| compound | space group | method | formation energy per atom [eV per atom] |
|---|---|---|---|
| RhPtAs | No. 216 | AM05 | -0.29 |